First-principles data

Task: estimate the DFT-HSE06 result for oxygen vacancy with incorporated nitrogen near the interface between amorphous HfO2 and the amorphous InGa3Zn2O8 beneath it (0.7 Å into the amorphous InGa3Zn2O8 from interface 1) (remark: one site in one model).
Answer: total spin magnetisation in charge state +2 1 Bohr magnetons, nearest-neighbor distance of the N atom, to O, charge state +2 1.319 Å, IAO charge of the N atom, charge state +2 -0.45 e and largest atomic Hirshfeld spin population, on N, charge state +2 0.60 Bohr magnetons

Q: What does PBE0-D3(BJ) on r2SCAN+rVV10 geometries give for the reaction Si-CH3 + CH3OH → Si-OCH3 + CH4 of one molecule with one Si-CH3 bond in low-k organosilicate glass (SiCOH) with a 2:3 CH3:Si ratio (Si27C18O45H54 supercell) (at one 1.83 Å bond picked as typical, with the attacked Si bonded to 3 O and 1 C, and the leaving C to 3 H and 1 Si at angles of 108°, 111° and 113° to the bond) (remark: the same calculation in r2SCAN+rVV10 missed its lab check on reaction energies; the glass is a bond-switching model)?
A: The reaction energy (relative to the gas-phase molecule and pristine glass, by-product in the gas phase, negative if exothermic) is -1.12 eV.

Task: estimate the DFT-r2SCAN result for Si at the Σ11 (113)[1-10] symmetric tilt grain boundary of fcc Cu (most stable interstitial site, one solute atom per 0.85 nm²) (remark: this method missed its lab check).
Answer: segregation energy from substitutional solution in bulk copper (negative when the solute is bound) 1.33 eV

Task: estimate the r2SCAN+rVV10 result for a substrate-free HfO2 film with a thickness of 5 cation layers, cut parallel to the (111) plane of the polar Pca21 crystal (polar axis c, with 4 HF taken up on each face per 45 Å² cell) (remark: not checked against measurements; some molecules are loosely bound and turn easily; sensitive to the arrangement of H; the k-mesh can miss a band edge).
Answer: electron affinity χ of the positively poled surface, referenced to the bulk conduction band minimum 1.44 eV and bulk-based EA of the negatively polarized surface 4.07 eV

Q: What does LAK on r2SCAN geometries give for a Zn atom (bonded to 5 O; 3.07 Å from the defect) at an O vacancy holding one H (charge -1; as H on metal; the missing O was bonded to 2 In, 1 Ga and 1 Zn; nearest metals Zn at 1.8 Å, In at 1.8 Å, Ga at 1.9 Å, In at 2.7 Å and Ga at 3.3 Å) in amorphous InGaZnO4 (cooled at 270 K/ps) (remark: such values missed their lab check; a learned potential made the glass; it may ionize in a larger cell; metals trap two of the electrons, and in HSE06 such forms are almost never as stable as charge +1; includes a lasting rearrangement of the glass)?
A: The ⁶⁷Zn C_Q is 11.2 MHz.

Task: estimate the r2SCAN + T-matrix and Boltzmann transport result for a tantalum-for-silicon substitution (Ta_{Si}) in β-silicon nitride [P63/m, no. 176] (charge +1, no free-carrier scattering, 1e20 defects/cm³) (remark: this method missed its lab check on dopants that give free carriers; the defect's scattering is probably a little low; this method makes the pure crystal's conductivity far too high).
Answer: in-plane (⊥ c) lattice thermal conductivity at 300 K 45.5 W m-1 K-1 and c-axis lattice thermal conductivity κL at 300 K 88.2 W m-1 K-1

Task: estimate the rev-vdW-DF2 result for an interstitial O atom in the subsurface layers of the Al/Ni-terminated NiAl(110) slab (the most weakly bound atom of an adsorbed layer of 5.7 O atoms/nm² (4 per cell), with the others left on the surface, most stable site up to 2.15 Å deep).
Answer: ν_min(O) (lowest of 3 modes, fixed host) 345 cm-1, O vibrational frequency (second highest of three modes, frozen lattice) 369 cm-1 and frozen-host frequency of the hardest of the three vibrational modes of the oxygen atom 629 cm-1

Task: estimate the transition-state theory on rev-vdW-DF2//r2SCAN+rVV10 result for bis(ethylbenzene)molybdenum adsorbed on amorphous Ta2O5 with 4.7 OH per nm² (1.27 nm² cell) (remark: not checked against measurements; crowded by its periodic images; one patch of a glass that a learned potential made; the slab has a lower form).
Answer: molecular desorption activation energy from the local Arrhenius slope at 250 °C 1.05 eV, log10 of the rate coefficient for molecular desorption in s⁻¹ at 150 °C 5.9, log10 of the rate coefficient for molecular desorption in s⁻¹ at 250 °C 8.3, log10 of the rate coefficient for molecular desorption in s⁻¹ at 350 °C 10.0 and log10 of the rate coefficient for molecular desorption in s⁻¹ at 450 °C 11.1

Q: What does ωB97M-V//ωB97X-D3(BJ) give for the gas-phase dissociation PCl2(OtBu)⁻ → PCl2 + OtBu⁻ (remark: not checked against measurements)?
A: The dissociation energy D_0 is 2.86 eV.

Task: estimate the DFT-r2SCAN result for Er on Y's site in YAG (Y3Al5O12) [Ia-3d].
Answer: Q_Bader(Er), q = 0 2.22 e

Task: estimate the transition-state theory with Eckart tunneling on PW6B95-D3(BJ)//ωB97X-D3(BJ) result for the protolytic elimination of CH4 from Al(CH3)2Cl + HI to form Al(CH3)ClI in the gas phase (remark: the same calculation in ωB97M-V missed its lab check on rates).
Answer: log10 rate constant (cm3 molecule-1 s-1, 100 °C, high-P limit) -15.0, log10 rate constant (cm3 molecule-1 s-1, 200 °C, high-P limit) -14.6, log10 rate constant (cm3 molecule-1 s-1, 300 °C, high-P limit) -14.3 and log10 rate constant (cm3 molecule-1 s-1, 400 °C, high-P limit) -14.1

Q: What does scalar-relativistic ωB97M-V give for Ti (free atom, neutral) (lowest spin-unrestricted state found)?
A: The net number of unpaired spins is 2.

Q: What does r2SCAN+rVV10 give for one Kr atom in methylated silica glass (SiCOH) with three Si atoms per methyl group (simulation cell Si30C10O55H30) (at one cell's bottleneck, in a ring of 11 Si and 11 O atoms, centred 1.21 Å from the nearest atom of the undisturbed glass, closest contact Kr to H 2.64 Å) (remark: the glass is a bond-switching model)?
A: The length of the diffusive jump over the energy barrier is 7.6 Å, the maximum net host-atom displacement Δr_max for the jump is 2.3 Å, the ETS − E(shallower site) for that single hop at coarser settings is 0.29 eV and the barrier height of that single hop above the lower of its two minima, at coarser numerical settings is 1.04 eV.

Task: estimate the r2SCAN on r2SCAN+rVV10 geometries result for the reaction P-O + NH3 → P-NH2 + H-O of one molecule with one P-O bond in B- and P-doped silica glass with B:P:Si = 3:2:14 (simulated as Si28B6P4O75) (at one 1.58 Å bond picked as typical, with the attacked P bonded to 4 O, and the leaving O to 1 B and 1 P at an angle of 140° to the bond) (remark: barely checked against measurements; the glass is a bond-switching model; other bonds change too; probably about 0.2 eV too low, to judge by coupled cluster on molecules; includes the molecule's move from another atom, where it may react more easily).
Answer: E_act with respect to the molecule's most favorable state next to the bond 2.43 eV

Task: estimate the ωB97M-V//ωB97X-D3(BJ) result for the gas-phase dissociative ionization e⁻ + AlMe2(OMe) → AlMe2 + OCH3⁺ (rearranged) + 2 e⁻ (remark: not checked against measurements).
Answer: thermodynamic energy threshold E_thr at 0 K 12.21 eV

Q: What does DFT-PBEsol give for a rutile-type TiO2–SiO2 superlattice with (001) interfaces (2 and 2 cation planes in turn, stress-free, space group P21, the ideal rutile cell's axes a ≤ b) (remark: not checked against measurements; functionals disagree on whether it's polar; the cell is polar, so this may be a frozen ferroelectric's response; undoped rutile TiO2 comes out much too soft)?
A: The polarization P from ionic displacements and formal charges is 6.3 μC/cm².

Task: estimate the CCSD(T)//PBE0-D3(BJ) result for the gas-phase reaction Sn(OtBu)2 → Sn(OH)(OtBu) + Me2C=CH2 (remark: not checked against measurements).
Answer: reaction enthalpy change, ΔH_rxn (298 K) 58.5 kJ/mol

Q: What does r2SCAN+rVV10 give for a substrate-free Hf0.5Zr0.5O2 film with a thickness of 8 cation layers, cut parallel to the (101) plane of the polar Pca21 crystal (polar axis c, Hf and Zr in alternate planes, with 5 H2O taken up on each face per 37 Å² cell) (remark: this method missed its lab check; includes the effect of the field from its faces' net charge)?
A: The energy of adsorption on the initially bare film, per H2O (negative when energetically favoured) is -1.323 eV.

Task: estimate the a collision-limit estimate on PBE0-D3(BJ) result for the gas-phase reaction SiMe3(NC4H8) → SiMe3 + NC4H8 (NC4H8: pyrrolidino) (remark: not checked against measurements).
Answer: log10 of the upper-bound first-order rate constant (s⁻¹) in the high-pressure limit at 200 °C -21.1, log10 of the upper-bound first-order rate constant (s⁻¹) in the high-pressure limit at 300 °C -14.0 and log10 of the upper-bound first-order rate constant (s⁻¹) in the high-pressure limit at 400 °C -9.0

Q: What does PBEsol on HSE06 geometries give for a copper-for-gallium substitution (Cu_{Ga}) in wurtzite gallium nitride [P63mc, no. 186] (charge -1, spin 1/2, about Cs symmetry, nucleus: Ga with 4 N at 1.92 to 1.97 Å, 3.14 Å from the atom with the most spin) (remark: not a gapped ground state in this method; the isotropic part lacks core polarization)?
A: The A_iso(⁶⁹Ga) is -20.6 MHz and the dipolar hyperfine coupling T(⁶⁹Ga) (A∥ = A_iso + 2T) is 1.21 MHz.

Task: estimate the PBE0-D3(BJ) result for gaseous WCl5(OiPr).
Answer: total dipole moment 4.92 D, HOMO energy, E_HOMO -8.62 eV, calculated HOMO–LUMO gap 3.96 eV, ZPE 276.6 kJ/mol, S⦵(298 K) 528 J/(mol K) and strongest IR band position (harmonic) 1037 cm-1

Task: estimate the DFT (LDA) result for anatase TiO2 co-doped with 1 La on Ti and 1 F on O sites per 16 formula units (lowest arrangement found, stress-free, space group Pm, the ideal anatase cell's axes a ≤ b) (remark: the same calculation in PBEsol on the r2SCAN+rVV10 structure missed its lab check).
Answer: electronic contribution to the permittivity along a 6.50, b-axis optical permittivity 6.25 and optical permittivity ε∞ along c 5.88

Task: estimate the CCSD(T) with measured sublimation enthalpies result for the reaction Mo(N(CH3)2)4(g) + 2 Si2H6(g) → Mo(s) + 4 SiH3N(CH3)2(g).
Answer: change in enthalpy on reaction, ΔH, at 298 K -3.82 eV

Task: estimate the ωB97M-V/C-PCM//B3LYP-D4 with no outer waters result for the conversion of [SnF3(OH)3]²⁻ and HF to [SnF4(OH)2]²⁻ and H2O in the aqueous phase (remark: not checked against measurements, and ωB97M-V/SMD's mean absolute error on binding constants is 8.1 log units).
Answer: decimal logarithm of the equilibrium constant K at 25 °C 10.0

Task: estimate the RPBE on r2SCAN+rVV10 geometries result for one Ca atom on free-standing graphene with a four-atom hole (one C and its three neighbours) whose 6 rim atoms each carry one H (remark: the same calculation in r2SCAN+rVV10 missed its lab check).
Answer: Eb at the lowest-energy site, relative to the free atom (positive = bound) 1.71 eV, transition-state energy for penetration relative to the free atom -1.13 eV, lowest-energy-site energy with respect to an adatom on the pristine monolayer -1.35 eV and relative energy of the pass-through transition state (zero: adatom on pristine sheet) -0.78 eV

Q: What does rev-vdW-DF2//r2SCAN+rVV10 give for MeSO3H adsorbed on amorphous SiO2 with 2.1 OSiMe3 and 2.1 OH per nm² (coverage 0.69 per nm², intact) (remark: not checked against measurements; distant slab atoms move, so it may depend on the cell's size; one small patch, and a learned potential made the glass; the surface is metastable, as it has a lower form)?
A: The adsorption energy, defined as E(adsorbate/surface) − E(surface) − E(free adsorbate) is -0.84 eV.

Q: What does DFT-r2SCAN give for an O atom (bonded to 4 In; 3.42 Å from the defect) at an O vacancy holding one H (charge -1; as H on metal; the missing O was bonded to 3 In; nearest metals In at 2.1 Å, In at 2.2 Å, In at 2.4 Å, Ga at 2.9 Å and In at 3.5 Å) in amorphous indium gallium zinc oxide with an atomic ratio of In:Ga:Zn = 10:1:1 (remark: such values missed their lab check; a learned potential made the glass; it may ionize in a larger cell; metals trap two of the electrons, and in HSE06 such forms are almost never as stable as charge +1; includes a lasting rearrangement of the glass)?
A: The ¹⁷O quadrupolar coupling constant C_Q is 2.21 MHz and the EFG asymmetry parameter η is 0.88.

Task: estimate the DFT-r2SCAN result for an Al atom (bonded to 8 Ti at 2.66 to 2.78 Å and 1 La at 3.31 Å; bonded to the added La; 0.4 Å into the electrode from the electrode's outer plane) at La on Hf's site (2.8 Å into the monoclinic HfO2(001) from the electrode's outer plane) in a stack of monoclinic HfO2(001) between Ti3AlC(001) electrodes (remark: one small model of the interface; the stack's own moments are left out).
Answer: ground-state Bader charge of Al -1.26 e

Q: What does scalar-relativistic LDA give for an isolated neutral S–Pt atom pair (lowest electronic state found, relative to the separate atoms) (remark: not checked against measurements; lacks spin-orbit coupling, which matters here)?
A: The potential energy of interaction with the atoms 1 Å apart is 124.1 eV, the potential energy of interaction with the atoms 1.1 Å apart is 74.08 eV, the potential energy of interaction with the atoms 1.2 Å apart is 43.48 eV, the potential energy of interaction with the atoms 1.3 Å apart is 24.34 eV, the potential energy of interaction with the atoms 1.4 Å apart is 12.19 eV and the potential energy of interaction with the atoms 1.5 Å apart is 4.482 eV.

Q: What does DFT-r2SCAN give for N occupying the oxygen site in a-In2O3 (at an O site originally bonded to In at 2.12 Å, In at 2.13 Å, In at 2.26 Å, In at 2.36 Å, Fermi level at the conduction band minimum, against ½N2 and ½O2) (remark: a learned potential made the glass; not checked against measurements, and a related check on crystals missed; one site in one model)?
A: The ΔEf (charge +1) is 5.09 eV and the ΔEf (charge -1) is 4.47 eV.

Task: estimate the harmonic transition-state theory on rev-vdW-DF2 result for ligand dissociation Rh(CF3C(O)CC(CF3)O)(CO)2* → Rh(CO)2* + CF3C(O)CC(CF3)O* on the (111) facet of Rh (remark: this method missed its lab check on barriers; the barrier may be far too high, as the path may not begin at the reactant's lowest pose).
Answer: log10(kf/s⁻¹) at 200 °C 5.9, log10(kf/s⁻¹) at 300 °C 7.3, log10(kf/s⁻¹) at 400 °C 8.3 and log10 of the site-normalized backward rate constant in s⁻¹ at unit coverages, 300 °C 7.6

Task: estimate the r2SCAN+rVV10 result for a substrate-free ZrO2 film with a thickness of 8 cation layers, cut parallel to the (110) plane of the polar Pca21 crystal (polar axis c, at -1.5% biaxial strain, bare) (remark: the same calculation in HSE06 missed its lab check; the k-mesh can miss a band edge).
Answer: ionisation energy I from bulk Ev (mean of top and bottom faces) 6.11 eV